compound  space group  method  result
monoclinic NaLi₂Al₃F₁₂  C2/c  r2SCAN+rVV10  lowest Γ-point optical vibrational wavenumber 13 cm-1; highest zone-centre vibrational frequency including the LO shift 771 cm-1
hexagonal NaSrP  P-62m  r2SCAN+rVV10  lowest Γ-point optical vibrational wavenumber 93 cm-1; highest zone-centre vibrational frequency including the LO shift 290 cm-1; mean infrared-active phonon frequency 168 cm-1
hexagonal Cs₂Ga₁₈Se₁₉  P-6  r2SCAN+rVV10  lowest Γ-point optical vibrational wavenumber 26 cm-1; highest zone-centre vibrational frequency including the LO shift 309 cm-1
hexagonal Na3Sb  P63/mmc  r2SCAN+rVV10  lowest Γ-point optical vibrational wavenumber 47 cm-1; highest zone-centre vibrational frequency including the LO shift 209 cm-1
hexagonal KSnSb  P6₃mc  r2SCAN+rVV10  lowest Γ-point optical vibrational wavenumber 35 cm-1; highest zone-centre vibrational frequency including the LO shift 182 cm-1
monoclinic Pb₃Br₄Cl₁₀  C2/m  r2SCAN+rVV10  lowest Γ-point optical vibrational wavenumber -14 cm-1; highest zone-centre vibrational frequency including the LO shift 311 cm-1
triclinic BiSb₃O₆  P1  r2SCAN+rVV10  lowest Γ-point optical vibrational wavenumber 51 cm-1; highest zone-centre vibrational frequency including the LO shift 764 cm-1
monoclinic Cs₂GeSe₄  C2/m  r2SCAN+rVV10  lowest Γ-point optical vibrational wavenumber 27 cm-1; highest zone-centre vibrational frequency including the LO shift 343 cm-1